{"compound": "Ru(0001) surface with a 1/4 ML p(2×2) oxygen adlayer in hcp hollow sites", "system": "S atom (bonded to H and C, and to Ru of the surface; donating an H bond to O) of intact adsorbed EtSH, areal coverage of 0.99 per square nanometer", "method": "PBEsol ΔSCF on r²SCAN+rVV10 geometries", "remark": "its lab check passed, but had no case like this", "EB(S 2p3/2) (EF = 0, calibrated to one experimental line) [eV]": 163.27}